First-principles data

Formula & System & Functional & Remark & Result \\
\hline
H-passivated Ge(100)-(2×1), each dimer atom bonded to one H & reaction Ge-H* + Ti(OiPr)4 → Ge-OiPr* + TiH(OiPr)3 (ligand's swap with surface hydrogen), lateral cell area of 1.28 nm² & r²SCAN+rVV10 & not checked against measurements; crowded by its periodic images & activation barrier (from the adsorbed state) 1.27 eV; transition-state energy (relative to the separated reactants) 0.49 eV; reverse barrier (from the adsorbed products) 0.10 eV \\
(101) surface of α-cristobalite SiO$_2$ with 4.9 Q³ silanols per nm² & reaction O-SiH2(NEt2)* + N2H4 → O-SiH2(NHNH2)* + HNEt2 (co-reactant's ligand exchange; following O-H* + SiH2(NEt2)2 → O-SiH2(NEt2)* + HNEt2; the grafted Si is bonded to one O of the surface), lateral cell size 1.63 nm² & HSE06-D3(BJ)//r²SCAN+rVV10 with a CCSD(T) cluster correction & r2SCAN+rVV10 missed its lab check on barriers; a higher saddle may lie on the way & activation barrier (from the adsorbed state) 0.91 eV; transition-state energy (relative to the separated reactants) 0.04 eV; overall barrier (largest rise from any state to a later one, desorption included) 1.02 eV \\
Si(110), with one H on each top Si atom & etch step (*Si)SiCl3 → *SiCl + SiCl2(g) (SiCl2 leaving; once the site has reacted with 2 HCl), 1.25 nm² cell & HSE06-D3(BJ)//r²SCAN+rVV10 & r2SCAN+rVV10 missed its lab check on barriers; a higher saddle may lie on the way; a lower path may exist; other bonds change too & activation barrier 0.83 eV \\